Simulation summary

Crystal & Space group & System & Theory & Remark & Result \\
\hline
hafnium oxide & Pca2₁ & La substitutional on Hf paired with a Si substitutional on Hf, charge 0, spin 1/2, about C1 symmetry, nucleus: Si with 4 O at 1.66 to 1.70 Å, part of the defect, 3.01 Å from the atom with the most spin & HSE06 & a lower, rearranged state exists; the electron may be partly the host's own; the isotropic part lacks core polarization & A_iso(²⁹Si) 12.1 MHz; ²⁹Si anisotropic hyperfine parameter b (with A∥ = a + 2b) -0.41 MHz \\
WF₆ on hydroxylated SrO-terminated tetragonal SrTiO₃(001) with 3.3 μ2-OH (Sr–OH–Sr) and 3.3 lattice OH per nm² & - & coverage 0.83 per nm², intact & r2SCAN+rVV10 & not checked against measurements; the real surface's reconstruction is left out; the surface is metastable, as it has a lower form; a bond of the surface opens & adsorption energy (negative if bound) -3.55 eV \\
clean Ru(0001) surface & - & band of the bend of CH bonded to two C and Ru (the 5th highest in wavenumber of 7 such; one mode per cell) at the reacting site after the step C5H5* → C5H4* + H* (earlier: Cp is adsorbed alone), 1.0 nm² cell & r2SCAN+rVV10 & not checked against measurements; the product may have lower forms & out-of-plane IR intensity per cell 0.0 km/mol \\
stibnite (antimony trisulfide) & - & Au interstitial & HSE06 & a lower state may be missing; a charge may not be stable; this method missed its lab check & upper limit of the stable charge-state range 3 e \\
missing arsenic atom with 2 added hydrogen atoms near the interface of Al₂O₃ with the cation-terminated In₀.₅Ga₀.₅As(001) substrate & - & 2.0 Å into the In0.5Ga0.5As from interface 1, the upper cation-terminated (001) face of In0.5Ga0.5As against Al2O3 & HISS & one site in one model; one charge is only metastable; includes a wider rearrangement of the stack; the same calculation in HSE06 missed its lab check & E_t − E_v (+1/0), In₀.₅Ga₀.₅As 0.89 eV \\
wurtzite GaN & P63mc & Ca on Ga's site next to Sc on Ga's site, charge 0, spin 1/2, about C1 symmetry, nucleus: Ca with 4 N at 2.19 to 2.25 Å, part of the defect, 2.25 Å from the atom with the most spin & DD-PBE0 on HSE06 geometries & the isotropic part lacks core polarization & isotropic ⁴³Ca hyperfine coupling a -7.53 MHz; anisotropic ⁴³Ca hyperfine constant b (A∥ = a + 2b) -7.12 MHz \\
monoclinic gallium oxide & - & Sr substitutional on Ga, charge +2, spin 3/2, on the Ga site with 6 O at a mean 2.00 Å, about Cs symmetry, nucleus: Ga with 4 O at 1.83 to 1.92 Å, 4.67 Å from the atom with the most spin, mean of 2 alike & DD-PBE0 on HSE06 geometries & a lower, rearranged state exists; a state with opposed spins is lower; the ground state is unsure & spin density integrated over the atom's Voronoi cell -0.004 electrons \\
interstitial H in amorphous In-Sn-Zn oxide (In:Sn:Zn = 4:1:1) & - & charge -1, as a hydroxyl whose O is bonded to Zn at 1.93 Å, In at 2.07 Å, Zn at 2.44 Å, with the next O 1.68 Å from H & r²SCAN & a learned potential made the glass; this method's wavenumbers just missed their lab check & harmonic vibrational frequency of the O-H stretch 3293 1/cm; d_O-H 0.985 Å; H Bader charge 0.62 e \\
gaseous GaCl(OH2) & - & name: aquachlorogallium & binary-encounter-Bethe (BEB) theory on G0W0 levels//ωB97X-D3(BJ) & this method missed its lab check & maximum total electron-impact ionization cross section 9.59 Å² \\
Si₅₂N₅₆H₁₆ model of Si-rich a-SiN:H with 13% hydrogen content & - & reaction Si-Si + H2 → Si-H + H-Si of one molecule with one Si-Si bond, at one 2.37 Å bond picked as typical, with the attacked Si bonded to 1 H, 2 N and 1 Si, and the leaving Si to 2 N and 2 Si at angles of 105°, 115° and 124° to the bond & PBE0-D3(BJ) on r2SCAN+rVV10 geometries & not checked against measurements; the glass is a bond-switching model & ΔE(free molecule + empty glass → pre-reaction complex) 1.50 eV \\
gaseous SiCl3(hmds) & - & name: (bis(trimethylsilyl)amino)trichlorosilane & binary-encounter-Bethe (BEB) theory on G0W0 levels//ωB97X-D3(BJ) & not checked against measurements & electron impact energy at maximum σ_ion 69 eV \\
unfunctionalized (0001) face of hexagonal La₂O₃ & - & surface O atom (bonded to 4 La; 0.7 Å below the adsorbate-free surface's top heavy atom) beside intact adsorbed acetylacetone (enol), coverage 0.83 per nm² & PBEsol ΔSCF on r2SCAN+rVV10 geometries & its lab check passed, but had no case like this; the substrate's O line converged slowly; at best metastable, as a reacted form is lower; a little less sure, as it converged slowly & oxygen 1s core-electron binding energy shift (ΔCEBE) from the same level in the substrate -0.11 eV \\
InP(110)-supported Fe_2 cluster (bare support) & - & lowest form found, including any reaction with the surface & r2SCAN+rVV10 & an atom lies within the surface; the lowest form lies wholly beneath the top layer; it reacts with the surface, and a lower structure may well be missing & minimum intra-cluster Fe-Fe bond length 2.47 Å; nearest-neighbour distance to surface P 2.35 Å; total Bader charge of the cluster 0.98 e; cluster net spin magnetic moment from Hirshfeld analysis 5.5 μB; adhesion energy relative to the free cluster frozen in its supported geometry (positive = bound) 5.84 eV \\
the gas-phase dissociative ionization e⁻ + As(NMe2)2 → As(NMe2) + NMe2⁺ (rearranged) + 2 e⁻ & - & - & ωB97M-V//ωB97X-D3(BJ) & not checked against measurements; a ground state's spin is unsure & 0 K thermochemical threshold energy 8.10 eV \\
hydroxylated ZnO (wurtzite) (0001), 5.6 bridging OH/nm^2 & - & reaction O-H* + Zn(acac)2 → O-Zn(acac)* + Hacac (first ligand exchange), 1.08 nm² cell & ωB97M-V//r2SCAN+rVV10 & r2SCAN+rVV10 missed its lab check on barriers; the polar slab has an unscreened field & overall kinetic barrier for reaction and desorption (largest cumulative climb between any state and a later one) 2.18 eV \\
exchange reaction SnH₃(CH₃)(g) + SiH₄(g) → SnH₄(g) + SiH₃CH₃(g) & - & - & transition-state theory with Eckart tunneling on ωB97M-V//ωB97X-D3(BJ) & not checked against measurements & log₁₀ of the second-order rate constant (cm³ molecule⁻¹ s⁻¹) in the infinite-pressure limit at 100 °C -51.5; log₁₀ of the second-order rate constant (cm³ molecule⁻¹ s⁻¹) in the infinite-pressure limit at 200 °C -43.3; log₁₀ of the second-order rate constant (cm³ molecule⁻¹ s⁻¹) in the infinite-pressure limit at 300 °C -38.0; log₁₀ of the second-order rate constant (cm³ molecule⁻¹ s⁻¹) in the infinite-pressure limit at 400 °C -34.2 \\